Calculated properties

When TlGaSSe (P63mc) (+2.4% biaxial strain in the (0001) plane) is calculated with rVV10, the strain energy is 6.603 meV atom⁻¹ and the average in-plane stress (σxx + σyy)/2 (tensile > 0) is 1.549 GPa.
We ran r²SCAN on tungsten dinitride (P6̄m2) (+2.4% biaxial strain in the (10-10) plane, other dimensions held) and found that its strain energy is 32.92 meV atom⁻¹ and its average in-plane stress (σxx + σyy)/2 (tensile > 0) is 21.79 GPa.
When BaB₂HfO₆ (R3̄) (-1% uniaxial strain along [11-20]) is calculated with MACE-MPA-0+D3(BJ) (machine-learned potential), the strain energy is 0.691 meV atom⁻¹ and the applied uniaxial stress (σ > 0 for tension) is -1.677 GPa.
We ran r²SCAN on half-Heusler TiIrAs (+1% biaxial strain in the (001) plane) and found that its strain energy is 2.257 meV atom⁻¹ and its average in-plane stress (σxx + σyy)/2 (tensile > 0) is 2.256 GPa.
When CsPdBr₃ (C2/m) (+1.5% biaxial strain in the (100) plane) is calculated with r2SCAN+D3(BJ)-ATM, the strain energy is 0.776 meV atom⁻¹ and the average in-plane stress (σxx + σyy)/2 (tensile > 0) is 0.229 GPa.
We ran r2SCAN+D3(BJ)-ATM on MgHg₃SeTe₃ (R3m) (+1.6% biaxial strain in the (0001) plane, other dimensions held) and found that its strain energy is 5.108 meV atom⁻¹ and its average in-plane stress (σxx + σyy)/2 (tensile > 0) is 1.493 GPa.
We ran LDA on CuAl (Pm-3m) (+0.8% biaxial strain in the (001) plane) (remark: doubtful: the k-mesh, or the interpolation on it, may be too coarse) and found that its strain energy is -1.538 meV atom⁻¹ and its average in-plane stress (σxx + σyy)/2 (tensile > 0) is -2.518 GPa.
When GaAl6BN8 (P-4m2) (+1% biaxial strain in the (001) plane) is calculated with PET-OMat-S (machine-learned potential), the strain energy is 1.955 meV atom⁻¹ and the average in-plane stress (σxx + σyy)/2 (tensile > 0) is 3.052 GPa.
We ran SevenNet-0+D3(BJ) (machine-learned potential) on Sr₂ZnTe₂F₂ (P4̄m2) (+2.4% biaxial strain in the (100) plane) and found that its strain energy is 5.823 meV atom⁻¹ and its average in-plane stress (σxx + σyy)/2 (tensile > 0) is 1.666 GPa.
We ran EAM (force field) on hcp zirconium (+3% shear strain between [11-20] and [0001]) and found that its strain energy is 3.145 meV atom⁻¹ and its shear stress is 1.423 GPa.
We ran MACE-MPA-0 (machine-learned potential) on WC-type niobium(III) nitride (P6̄m2) (+3.6% shear strain between [11-20] and [0001]) and found that its strain energy is 6.089 meV atom⁻¹ and its shear stress is 4.915 GPa.
We ran SevenNet-0 (machine-learned potential) on KSrCO₃F (P6̄m2) (-2% biaxial strain in the (0001) plane) and found that its strain energy is 4.539 meV atom⁻¹ and its average in-plane stress (σxx + σyy)/2 (tensile > 0) is -2.294 GPa.
We ran optB86b-vdW on YScIn2N4 (P4/mmm) (+3.6% biaxial strain in the (001) plane) and found that its strain energy is 29.11 meV atom⁻¹ and its average in-plane stress (σxx + σyy)/2 (tensile > 0) is 9.335 GPa.
When dilithium oxide (Pnma) (-2.4% biaxial strain in the (001) plane) is calculated with PET-OMAD-S (machine-learned potential), the strain energy is 4.936 meV atom⁻¹ and the average in-plane stress (σxx + σyy)/2 (tensile > 0) is -4.594 GPa.
We ran GGA-PBEsol on isokite (CaMgPO₄F) (+1.12% shear strain between [100] and [010]) and found that its strain energy is -0.078 meV atom⁻¹ and its shear stress is 0.170 GPa.
We ran GGA-PBEsol on LaYO₄ (P1) (+1.5% biaxial strain in the (010) plane) and found that its strain energy is 3.527 meV atom⁻¹ and its average in-plane stress (σxx + σyy)/2 (tensile > 0) is 2.664 GPa.
When Pd₅Sn (C2/m) (-1.5% biaxial strain in the (010) plane) is calculated with PET-OMat-S (machine-learned potential), the strain energy is 3.648 meV atom⁻¹ and the average in-plane stress (σxx + σyy)/2 (tensile > 0) is -2.570 GPa.
When GeSiO₄ (Cmmm) (-1% biaxial strain in the (001) plane) is calculated with GGA-PBEsol, the strain energy is 2.757 meV atom⁻¹ and the average in-plane stress (σxx + σyy)/2 (tensile > 0) is -4.741 GPa.
When calcium monosulfide (P6₃/mmc) (-0.5% uniaxial strain along [11-20]) is calculated with MACE-MPA-0 (machine-learned potential), the strain energy is 0.147 meV atom⁻¹ and the applied uniaxial stress (σ > 0 for tension) is -0.399 GPa.
We ran LDA on Cs₂CdS₂ (Ibam) (-1.6% biaxial strain in the (010) plane) and found that its strain energy is 2.631 meV atom⁻¹ and its average in-plane stress (σxx + σyy)/2 (tensile > 0) is -0.819 GPa.
When plumbous oxide (Imm2) (+1.6% biaxial strain in the (001) plane, other dimensions held) is calculated with TPSS, the strain energy is 3.017 meV atom⁻¹ and the average in-plane stress (σxx + σyy)/2 (tensile > 0) is 1.661 GPa.
When Cs2Pb2I2Cl3Br (Amm2) (+3.6% shear strain between [100] and [001]) is calculated with CAM-B3LYP, the strain energy is 0.812 meV atom⁻¹ and the shear stress is 0.187 GPa.
We ran PET-OMat-S+D3(BJ) (machine-learned potential) on chalcopyrite-type CuPN₂ (-0.8% biaxial strain in the (110) plane) and found that its strain energy is 1.631 meV atom⁻¹ and its average in-plane stress (σxx + σyy)/2 (tensile > 0) is -3.366 GPa.
We ran r²SCAN on c-boron monophosphide (-3.6% uniaxial strain along [001]) and found that its strain energy is 16.21 meV atom⁻¹ and its applied uniaxial stress (σ > 0 for tension) is -12.12 GPa.